Simulation summary

Q: What does HSE06 on r²SCAN geometries give for an In atom (bonded to 5 O; to 6 O without the defect; 2.47 Å from the defect) at an O vacancy (charge +2; the missing O was bonded to 1 In, 1 Ga and 1 Zn; nearest metals Ga at 2.3 Å, In at 2.5 Å, Zn at 2.7 Å, Ga at 2.7 Å and Ga at 3.2 Å) in amorphous InGaZnO4 (remark: such values missed their lab check, which had only other elements; a learned potential made the glass)?
A: The ¹¹⁵In NQCC (C_Q) is -171 MHz.